Simulation summary

* C (space group Fd$\bar{3}$m), Cl interstitial defect (Cl$_{\mathrm{i}}$), charge -1: r2SCAN distance from Cl to C (the nearest C) 1.46 Å, stretching force constant between Cl and C (the nearest C) 60.2 eV/Å², distance from Cl to C (the 2nd to 3rd nearest C) 1.68 Å, stretching force constant between Cl and C (the 2nd to 3rd nearest C) 12.5 eV/Å²